Within r2SCAN+U, CoCaBaF₇ [P2/c] is found to have a formation energy of -3.44 eV/atom.
Within r²SCAN, Cu₄RbS₃ [P4/mmm] is found to have a formation energy of -0.52 eV/atom.
Within r²SCAN, GaNiV [I4mm] is found to have a formation energy of -0.29 eV/atom.
Within r²SCAN, Ir₂RuCr [P4/mmm] is found to have a formation energy of -0.17 eV/atom.
AuYOTe [P4/nmm] was studied in r²SCAN, where its formation energy equals -1.93 eV/atom.
Within r2SCAN+rVV10, BeTl₂SiTe₄ [I-42m] is found to have a formation energy of -0.30 eV/atom.
Within r2SCAN+U+rVV10, VMgRbCl₆ [C2] is found to have a formation energy of -1.90 eV/atom.
Within r²SCAN, Ba2Zn2SbAsF2 [P4mm] is found to have a formation energy of -2.06 eV/atom.
Within r²SCAN, BiPd₅Mg [P4/mmm] is found to have a formation energy of -0.39 eV/atom.
Au₄Ba [I4/mmm] was studied in r²SCAN, where its formation energy equals -0.51 eV/atom.
AuCaBaTe₃ [Cmcm] was studied in r2SCAN+rVV10, where its formation energy equals -1.28 eV/atom.
Within r²SCAN, W₄Ta₅ [I4/mmm] is found to have a formation energy of -0.05 eV/atom.
YAgCs₂F₆ [Fm-3m] was studied in r²SCAN, where its formation energy equals -3.22 eV/atom.
UMnMgO₆ [P4₂nm] was studied in r2SCAN+U, where its formation energy equals -2.70 eV/atom.
SrLa(AsO4)2 [I-4] was studied in r²SCAN, where its formation energy equals -2.25 eV/atom.
Ag₃Cl₂F [Cmc2₁] was studied in r²SCAN, where its formation energy equals -0.80 eV/atom.
As measured, AgI (ZnS type) has a formation enthalpy of -61.9 kJ/mol. tetragonal AgI [P4/nmm] was studied in r2SCAN+rVV10, where its formation energy equals -0.27 eV/atom.
WV [P2₁/m] was studied in r²SCAN, where its formation energy equals -0.07 eV/atom.
CoCaBaN₂ [C2/m] was studied in r²SCAN, where its formation energy equals -0.66 eV/atom.
Within r2SCAN+U, Ti3TaO8 [P1] is found to have a formation energy of -3.26 eV/atom.
Within r²SCAN, Fe₃V₂Ge [P6₃/mmc] is found to have a formation energy of -0.10 eV/atom.
AgBaAs [P-6m2] was studied in r2SCAN+rVV10, where its formation energy equals -0.92 eV/atom.
SnAgPd₄ [C2/m] was studied in r²SCAN, where its formation energy equals -0.31 eV/atom.
Within r²SCAN, CoMg₂Sc₃ [Cmmm] is found to have a formation energy of -0.02 eV/atom.